Calculated properties

DFT-PBEsol run on Sc2OsAg [P4/mmm] finished: cell volume per atom = 17.8 Å^3/atom
vdW-DF-C09 run on SrTaO2 [C2/m] finished: formation energy = -2.19 eV atom⁻¹
DFT-PBEsol run on Cu2PbSeS2 [Cc], on the lattice of Cu2GeSeS2 finished: electronic DOS in a window of about ±0.4 eV centered on the Fermi energy = 0.418 states/eV per atom, Hill shear modulus = 11.72 GPa, Young's modulus (Voigt–Reuss–Hill average) = 33.91 GPa, VRH Poisson's ratio = 0.447, longitudinal sound speed in the polycrystalline material = 4.186 km/s, shear sound speed (polycrystalline) = 1.296 km/s
r2SCAN+D3(BJ) run on W3VS7Te [P3m1], spins alternating (10-10) planes (remark: doubtful: it includes the strain energy of another functional's geometry) finished: energy relative to the ferromagnetically initialized configuration = 66.89 meV per V atom
DFT-HSE06 run on Zn5In2O8 [I-4m2] finished: cell volume per atom = 13.6 Å^3/atom
DFT-r2SCAN run on BiFeO3 [R3m] finished: formation energy = -1.42 eV atom⁻¹
DFT-HSE06 run on pyrite-type TiO2 [Pa-3] finished: theoretical VBM–CBM gap = 2.88 eV; vs experimental value: TiO2 (phase not stated): band gap = 3.0 eV (298 K)
mBEEF run on MnCu2Pt2Pd4 [Imm2] finished: electronic DOS in a window of about ±0.2 eV centered on the Fermi energy = 0.611 states/eV per atom, spin polarization near the Fermi level = 4.35 %, largest on-site spin moment = 4.056 Bohr magnetons